DFT results

bare Al(111), surface Al atom (bonded to 8 Al, and to N of the adsorbate; 0.1 Å above the adsorbate-free surface's top heavy atom; one of 2 alike) beside intact adsorbed N2O, coverage 0.91 per nm² by r2SCAN+rVV10 (remark: at best metastable, as a reacted form is lower) -> minimum bond distance r_min(Al–Al) 2.72 Å, length of the longest aluminum–aluminum bond 2.97 Å, d(Al–N_ads) 1.95 Å